Calculated properties

Task: estimate the PBE result for ZrPtSi2(010) surface in No. 26 (20.8 Å thin film).
Answer: work function 3.01 eV

Task: estimate the PBEsol result for a neutral iron-on-ruthenium antisite defect (FeRu) in Fe7Ru in No. 229 (32-atom supercell).
Answer: density of states within about 0.4 eV of the Fermi level 0.954 states/eV per atom, spin polarisation near the Fermi level 30.93 %, net spin moment of the cell 67.7 μB and largest spin moment on one atom 2.336 μB

Task: estimate the PBEsol result for an aluminum-on-tin substitution (AlSn) in CdSnSb2 in No. 160 (substituted fraction x = 1/7).
Answer: substitution energy -0.14 eV

Q: What does HSE06@PBE give for GaAl5P2As4 in No. 8?
A: The theoretical smallest direct gap is 2.358 eV.

Q: What does PBEsol give for ordered Mg0.5Zn0.5O(10-10) surface in No. 166 (3.5 Å thin film)?
A: The ionization energy is 5.48 eV.

Q: What does GFN1-xTB (tight binding) give for SnSi4 in C2/m?
A: The volume is 23.6 Å³ per atom.

Q: What does r²SCAN give for a 2D slab of ordered AlTe0.25Se0.25S0.5?
A: The formation energy is -0.80 eV per atom.

Task: estimate the RPBE+D3(BJ) result for cubic indium(III) phosphide(110) surface in No. 216 (6.3 Å thin film).
Answer: ionization energy 5.27 eV
Experimentally, it has an ionisation energy of 5.77 eV (single crystal, (110) face, 1x1 surface).

Q: What does PBEsol give for the (11-20) surface of wurtzite CdO in P63mc (3.6 Å film)?
A: The surface energy is 0.63 J/m².
Experiment gives CdO (Fm-3m) a mean surface energy of 0.5 J/m² (rough surface enthalpy from heat of dissolution of powder, heat of solution calorimetry).

Q: What does LDA give for the (100) surface of TiNbO4 in P-421m (9.4 Å film) (remark: doubtful: the gap is so narrow that the bands may be crossed or inverted)?
A: The theoretical smallest direct gap is 0.188 eV.

Task: estimate the r²SCAN+rVV10 result for NaSrPbLaTi4O12 in No. 111.
Answer: hole mass (harmonic mean over directions) 0.933 m_e and highest zone-centre vibration of the computed cell 837.1 cm⁻¹

Task: estimate the MACE-MPA-0 (machine-learned potential) result for LiCaN in Pnma.
Answer: volume 14.2 Å³ per atom

Task: estimate the PBEsol result for an aluminum-on-iron substitution (AlFe) (site 1 of 3) in ferroferric oxide in No. 216 (substituted fraction x = 1/12).
Answer: substitution energy -4.60 eV

Task: estimate the RPBE result for a 2D slab of Mo2WTe6 (remark: doubtful: it includes the strain energy of another functional's geometry).
Answer: energy of mixing from MoTe2 and WTe2 as such sheets -1.341 meV/atom

Task: estimate the PET-OMat-S+D3(BJ) (machine-learned potential) result for ordered Ga0.4In0.6As(11-20) surface in No. 160 (8.4 Å thin film).
Answer: surface energy 0.65 J/m²

Task: estimate the LDA result for TaMn2Al(110) surface in No. 225 (4.2 Å thin film).
Answer: magnetic moment 0.72 μB per atom

Task: estimate the rev-vdW-DF2 result for an indium-on-tin substitution (InSn) (site 2 of 2) in SnSi2Ge3 in No. 1 (substituted fraction x = 1/4).
Answer: theoretical gap between filled and empty levels 0.000 eV

Task: estimate the PBE+D3(BJ) result for a neutral sulfur-site vacancy (VS) in ordered SnSe0.5S1.5 in No. 164 (36-atom host supercell, chemical potentials taken from the elemental phases).
Answer: formation energy 1.93 eV

Q: What does LDA give for the (101) surface of ThCr2Si2-type BaRu2As2 in I4/mmm (7.8 Å film)?
A: The work function is 4.44 eV.

Task: estimate the PBEsol result for HfSnS4 in Imma.
Answer: volume 22.9 Å³ per atom

Q: What does PBE give for HfZr2N3(100) surface in No. 12 (6.9 Å thin film)?
A: The density of states within about 0.2 eV of the Fermi level is 0.337 states/eV per atom.

Q: What does PBEsol give for ZrTi3S7O in No. 8?
A: The density is 3.334 g/cm³, the mean distance to the nearest neighbour is 2.226 Å, the lattice constant a is 11.10 Å, the lattice constant b is 4.795 Å, the lattice constant c is 9.757 Å and the β of the conventional cell is 114.2 °.

Q: What does rSCAN give for a 2D slab of ZrSeTe in No. 160 (2-layer)?
A: The electron affinity is 5.33 eV.

Task: estimate the vdW-DF-cx result for CsCl-type BeNi(110) surface (5.5 Å thin film).
Answer: density of states within about 0.2 eV of the Fermi level 0.420 states/eV per atom